First-principles data

[HSE06 at r²SCAN's lattice] alpha-quartz SiO2, Na_{i}–C_{O} pair, defect charge -1, C1 point symmetry: average C–Si bond length over 3 bonds to the defect C = 1.748 Å
[RPBE at r²SCAN's lattice] Si-I, S_{Si}–C_{Si} pair, +1 charge state, C_3v configuration: mean bond length d_C–Si from the defect C to its 3 nearest Si atoms (64-atom host supercell, 1×1×1 k-mesh) = 1.906 Å, mean bond length d_S–Si from the defect S to its 3 nearest Si atoms (64-atom host supercell, 1×1×1 k-mesh) = 2.319 Å
[PBEsol at r²SCAN's lattice] Si2N2O (Cmc21), C on N's site, charge 0, C1 symmetry: average C–Si bond length over 3 bonds to the defect C = 1.805 Å